Simulation summary

Crystal	Space group	System	Functional	Remark	E_form [eV]
LiAlS2	P3m1, #156	neutral S antisite on the Li site (SLi), 36-atom simulation cell, with respect to the elemental phases	revPBE+D3(BJ)	doubtful: it includes the strain energy of another functional's geometry	4.67